DFT results

1. the reaction N2H4* + O* → NH2NH* + OH* on Mo(321): rev-vdW-DF2 (remark: not checked against measurements) reaction energy with each species adsorbed separately -0.36 eV
2. reaction of adsorbed cyclo[C(C)CHCHCHCH] with adsorbed O to adsorbed cyclo[C(C)CCHCHCH] and OH on Ru(0001): r²SCAN+rVV10//rev-vdW-DF2 (remark: not checked against measurements) reaction energy with each species adsorbed separately 1.03 eV